Ti₄TaAl₃ (space group No. 123) was studied in r²SCAN, where its incompressibility equals 125 GPa.
ScZrPb (space group No. 129) was studied in r²SCAN, with independent particles, where its extinction coefficient κ of the film at a wavelength of 248 nm equals 2.33 and its 248 nm refractive index (RI) of the film equals 2.25.
Sr₂FeUO₆ (space group No. 14) (temperature: 300) was studied in HSE06 (remark: without scattering by spins, k-mesh untested), where its lattice thermal conductivity along the most conductive direction at room temperature from the Boltzmann transport equation with HSE06 equals 3.34 W m⁻¹ K⁻¹, its isotopically pure mean κ_L at room temperature (HSE06, BTE) equals 3.15 W m⁻¹ K⁻¹, its lattice thermal conductivity along the a axis at room temperature from the Boltzmann transport equation with HSE06 equals 3.12 W m⁻¹ K⁻¹, its BTE-calculated LTC along the b axis at room temperature using HSE06 equals 3.00 W m⁻¹ K⁻¹ and its HSE06 lattice thermal conductivity κ_lat in the c direction at room temperature from the phonon Boltzmann equation equals 3.19 W m⁻¹ K⁻¹.
Within vdW-DF3-opt2, Sn₂O₃ (space group No. 14) is found to have an exfoliation energy of 20.7 meV/Å^2.
BaSr₂Y₆O₁₂ (space group No. 174) was studied in DD-RSH-CAM with spin-orbit coupling, where its calculated DD-RSH-CAM minimum direct gap minus fundamental gap equals 0.00 eV.
the Zr₅Ge₄ (201) surface (space group No. 92) was studied in r²SCAN, where its surface energy equals 1.81 J/m^2.
The (001) surface of Sc3GeSe2 (space group Immm) was studied in r²SCAN, where its surface energy equals 0.87 J/m^2.
Within r²SCAN, K₂Hg₃Ge₂Se₈ (space group No. 41) is found to have a D_calc of 5.38 g cm⁻³, an E_hull (compound itself excluded from the hull) of -20 meV per atom and a cohesive energy of 2.68 eV atom⁻¹. When K2Hg3Ge2Se8 (orthorhombic) is measured, the density is 5.659 g/cm³ (X-ray density).